* Mn diffusion along the Σ19 (331)[1-10] symmetric tilt grain boundary in fcc Cu: r²SCAN (remark: this method missed its lab check) E_segr vs the solute in its ground-state site in bulk Cu (<0 = bound) -0.22 eV